Computed values

Calculations on a surface N atom (bonded to H and Si, and to Si of the adsorbate; level with the adsorbate-free surface's top heavy atom) beside the adsorbed product of the step N-H* + N-SiCl3* → (N)2SiCl2* + HCl (earlier: SiCl4 binds at N-H and loses Cl as HCl) on NH<sub>2</sub>- and NH-covered beta-phase Si<sub>3</sub>N<sub>4</sub>(0001) (6.0 and 6.0 per nm², respectively) (surface concentration Γ = 0.67 nm⁻²) with r2SCAN on r2SCAN+rVV10 geometries (remark: the product may have lower forms) yield a net Bader charge of the nitrogen atom in the ground state of -1.97 e and a final-state partial charge on N from Bader analysis, including the charge of the core hole of -1.55 e.